First-principles data

Ba2SBr2 (R-3m) by DFT-LDA => isotropic shear modulus μ (Hill approximation) 14.36 GPa, Hill-averaged Young's modulus 37.94 GPa, elastic stiffness constant C11 61.35 GPa, elastic stiffness constant C12 25.09 GPa, elastic stiffness constant C13 28.40 GPa
Rb3CrO4 (No. 121) by CHGNet 0.3.0 (machine-learned potential) => wavenumber of the lowest-lying optical phonon at the Brillouin zone centre (negative if imaginary) -74.42 cm⁻¹
MnCo4Ni (No. 10) by DFT (PBEsol) => net magnetization 1.50 μB per atom
Fe3Si2 (R-3m) by MACE-MPA-0 (machine-learned potential) => bulk elastic modulus 143 GPa
Hf4Ga3Al (No. 25) by PET-OMat-S (machine-learned potential) (remark: without LO-TO splitting) => highest Γ-point phonon frequency 365 cm⁻¹
Mn6GaGe (No. 187) by DFT (r2SCAN) => net magnetization 2.63 μB per atom
CdCuGe2P3As (No. 1) by MACE-MPA-0 (machine-learned potential) => isotropic shear modulus μ (Hill approximation) 25.63 GPa, Hill-averaged Young's modulus 67.86 GPa, Hill-averaged Poisson ratio 0.324, polycrystalline P-wave velocity 4.592 km s⁻¹, polycrystalline transverse sound velocity 2.344 km s⁻¹, Debye temperature from elastic wave velocities 280.1 K
Ga3Te2Se2 (No. 12) by r2SCAN+rVV10 => formation enthalpy -0.35 eV atom⁻¹